{"formula": "Cu3ZnAl2", "sg": "No. 74", "case": "Zn_Cu^{0} center (14-fold site), pure-element reservoirs, 24-atom supercell", "xc": "SevenNet-l3i5 (machine-learned potential)", "remark": "doubtful: it relaxed to a cell whose proportions differ from the given one's by over 8%", "E_form [eV]": 0.25}
{"formula": "Sr2ZrTiO6", "sg": "C2/m", "case": "neutral Zr vacancy, 40-atom cell, from the pure elements", "xc": "DFT-HSE06", "remark": "doubtful: it includes the strain energy of another functional's geometry", "E_form [eV]": 17.50}
{"formula": "BaMnS2O8", "sg": "No. 150", "case": "Li_i^{0} center, pure-element reservoirs, 36-atom supercell", "xc": "BEEF-vdW", "remark": "doubtful: it includes the strain energy of another functional's geometry", "E_form [eV]": 0.20}
{"formula": "YGa3", "sg": "No. 12", "case": "He_i^{0} center, 36-site supercell, μ_Y at the Y-rich limit", "xc": "DFT-r2SCAN", "E_form [eV]": 2.61}
{"formula": "TiRuAgAl", "sg": "I-4m2", "case": "neutral Ag-on-Ti antisite, 36-atom cell, from the pure elements", "xc": "PET-OMat-S (machine-learned potential)", "E_form [eV]": 0.86}
{"formula": "Ba2CaAu", "sg": "No. 160", "case": "O_i^{0} center, pure-element reservoirs, 28-atom supercell", "xc": "BEEF-vdW", "remark": "doubtful: it includes the strain energy of another functional's geometry", "E_form [eV]": -5.56}
{"formula": "Nb14MoIn", "sg": "No. 123", "case": "H_i^{0} center, pure-element reservoirs, 32-atom supercell", "xc": "r2SCAN+SOC", "remark": "doubtful: it includes the strain energy of another functional's geometry", "E_form [eV]": -0.46}
{"formula": "MgIr2O6", "sg": "No. 136", "case": "V_Ir^{0} center, pure-element reservoirs, 36-atom supercell", "xc": "DFT-HSE06", "remark": "doubtful: it includes the strain energy of another functional's geometry", "E_form [eV]": 6.79}
{"formula": "Sc2TiZnN", "sg": "P4/mmm", "case": "neutral Ti-on-Zn antisite, 30-atom cell, from the pure elements", "xc": "MACE-MPA-0 (machine-learned potential)", "E_form [eV]": 1.28}
{"formula": "MgZnSSe", "sg": "No. 186", "case": "Mg_Zn^{0} center, pure-element reservoirs, 32-atom supercell", "xc": "PET-OMat-S (machine-learned potential)", "E_form [eV]": -1.05}
{"formula": "BaY2O4", "sg": "Cmcm", "case": "neutral Y vacancy, 28-atom cell, from the pure elements", "xc": "DFT (LDA)", "remark": "doubtful: it includes the strain energy of another functional's geometry", "E_form [eV]": 13.40}
{"formula": "Pb2Sn4S3Se3", "sg": "No. 156", "case": "S_Sn^{0} center (site 4 of 4), pure-element reservoirs, 36-atom supercell", "xc": "SOGGA", "remark": "doubtful: it includes the strain energy of another functional's geometry", "E_form [eV]": 1.84}